DFT results

MACE-MPA-0+D3(BJ) (machine-learned potential) gives Hf2 O8 Ti1 V1 (Cm) ((001) in-plane biaxial strain of +1.2%) an energy relative to the unstrained cell of 2.809 meV/atom and a mean in-plane stress, positive in tension of 2.730 GPa.
rev-vdW-DF2 gives hexagonal BN (at 2 GPa) (remark: doubtful) a hole mass (harmonic mean over directions) of 0.903 m_e.
LDA (VWN) gives Au1 O2 V1 (R-3m) (FM state) a net magnetic moment of 0.23 μB/atom.
GW (G₀W₀@PBE) gives As1 Ga1 a calculated smallest direct gap of 1.343 eV. As measured, As1 Ga1 (F-43m) has a band gap of 1.42 eV (300 K).